Compound & Space group & Theory & Formation energy [eV per atom] \\
\hline
MgTiCu & P4/nmm & DFT-r2SCAN & -0.11 \\